DFT results

baddeleyite-type HfO₂, complex of S on the O site and Ba on the Hf site by hybrid DFT (HSE06) (remark: Ba_Hf–S_O(+4) may not be converged; the host may rearrange around Ba_Hf(0)) => complex binding energy for Ba_Hf× + S_O•••• ⇌ (Ba_Hf-S_O)•••• (isolated defects minus complex) 4.05 eV
wurtzite GaN (P6₃mc, No. 186), complex of P on the N site and Li on the Ga site by hybrid DFT (HSE06) (remark: Li_Ga–P_N(+2) can rearrange into a lower defect; Li_Ga–P_N can rearrange into a lower defect) => complex binding energy for Li_Ga• + P_N• ⇌ (Li_Ga-P_N)•• (isolated defects minus complex) 4.25 eV